{"compound": "tavorite-type LiVPO5H", "method": "DFT-r2SCAN", "average volume per atom [Å³/atom]": 9.7}
{"compound": "Li2Mg", "space_group": "P6/mmm", "method": "DFT-PBE", "net magnetic moment μ [μB per atom]": 0.00}
{"compound": "V2SiB2", "space_group": "Cmmm, no. 65", "method": "DFT-r2SCAN", "rigidity modulus [GPa]": 134, "modulus of elasticity in tension [GPa]": 338}
{"compound": "OsFeV4Si2", "space_group": "Pm, no. 6", "system": "spin polarization neglected", "method": "DFT-r2SCAN", "calculated band gap [eV]": 0.00}